Computed values

- CoPtNi2Si4 (space group Pm), +2% uniaxial strain along [100]: MS2 density of electronic states g(E) within roughly 0.2 eV on either side of the Fermi level 0.253 states/eV per atom
- CuV7 (space group No. 229): BEEF-vdW density of electronic states g(E) within roughly 0.2 eV on either side of the Fermi level 1.399 states/eV per atom, GH 50.50 GPa, VRH Young's modulus 138.5 GPa, elastic stiffness c11 257.2 GPa, elastic stiffness c12 139.9 GPa, elastic stiffness c44 45.69 GPa
- Zn5Cu4Mn (space group No. 123): DFT (PBEsol) density of electronic states g(E) within roughly 0.2 eV on either side of the Fermi level 0.344 states/eV per atom, spin polarization near EF -11.54 %, largest local magnetic moment (spin contribution) 2.652 μB, magnetocrystalline anisotropy energy (MAE, easy axis positive) 0.038 meV/atom, magneto-crystalline anisotropy energy (MAE) per volume (positive values favour an easy axis) 0.489 MJ/m³, local orbital moment on the most magnetic species 0.012 μB
- TaV7 (space group I4/mmm), +4.5% shear strain between [001] and [100]: HSE12s+SOC density of electronic states g(E) within roughly 0.2 eV on either side of the Fermi level 1.331 states/eV per atom
- AgAuBr5 (space group No. 12): DFT (PBEsol) (remark: doubtful: the cells may differ in a second way, such as a distortion that only some of them made, so their differences needn't come from the stated change) density of electronic states g(E) within roughly 0.2 eV on either side of the Fermi level 0.344 states/eV per atom
- Ga2CuTi (space group No. 63): HSE06 hybrid DFT density of electronic states g(E) within roughly 0.2 eV on either side of the Fermi level 0.423 states/eV per atom
- Co2WNb3Si4 (space group No. 5): N12 density of electronic states g(E) within roughly 0.2 eV on either side of the Fermi level 0.551 states/eV per atom
- CrSbO4 (space group No. 65): DFT (PBEsol) density of electronic states g(E) within roughly 0.2 eV on either side of the Fermi level 0.107 states/eV per atom, spin polarization near EF 76.02 %, GH 106.9 GPa, VRH Young's modulus 275.6 GPa, largest local magnetic moment (spin contribution) 2.736 μB, polycrystalline Poisson's ratio ν (Hill average) 0.288
- GdC2 (space group No. 15): HSE06 hybrid DFT density of electronic states g(E) within roughly 0.2 eV on either side of the Fermi level 0.227 states/eV per atom, spin polarization near EF -2.13 %, largest local magnetic moment (spin contribution) 6.982 μB
- NiPtCuAl5 (space group P4mm): r2SCAN meta-GGA density of electronic states g(E) within roughly 0.2 eV on either side of the Fermi level 0.321 states/eV per atom
- As2Te5 (space group C2/m), +2% biaxial strain in the (100) plane: rev-vdW-DF2 density of electronic states g(E) within roughly 0.2 eV on either side of the Fermi level 0.207 states/eV per atom, E_strained − E_unstrained 6.309 meV/atom, average in-plane stress (σxx + σyy)/2 (tensile > 0) 1.583 GPa
- SnZn3S4 (space group No. 221): r2SCAN meta-GGA density of electronic states g(E) within roughly 0.2 eV on either side of the Fermi level 0.164 states/eV per atom
- RhLaSi2 (space group No. 63), -1% uniaxial strain along [010]: r2SCAN meta-GGA density of electronic states g(E) within roughly 0.2 eV on either side of the Fermi level 0.508 states/eV per atom, E_strained − E_unstrained 0.886 meV/atom, uniaxial stress (tension positive) -1.470 GPa
- Ga2Al2N3P (space group Cm): DFT (PBEsol) density of electronic states g(E) within roughly 0.2 eV on either side of the Fermi level 0.034 states/eV per atom
- B2 GaCo (space group No. 221), -1.5% biaxial strain in the (111) plane: OFR2 density of electronic states g(E) within roughly 0.2 eV on either side of the Fermi level 0.653 states/eV per atom, average electron speed at the Fermi level 2.637 10⁵ m/s, E_strained − E_unstrained 7.523 meV/atom, average in-plane stress (σxx + σyy)/2 (tensile > 0) -6.374 GPa
- SnPtRhSc (space group No. 119), +1.5% biaxial strain in the (110) plane: DFT (PBEsol) density of electronic states g(E) within roughly 0.2 eV on either side of the Fermi level 0.398 states/eV per atom, average electron speed at the Fermi level 2.854 10⁵ m/s, E_strained − E_unstrained 7.721 meV/atom, average in-plane stress (σxx + σyy)/2 (tensile > 0) 5.043 GPa